{"compound": "tetragonal Ba2MnO4", "space_group": "I4/mmm", "method": "r2SCAN", "volume [Å³/atom]": 15}
{"compound": "hexagonal AgCu7", "space_group": "P-6m2", "system": "at 12 GPa", "method": "r2SCAN", "volume [Å³/atom]": 12}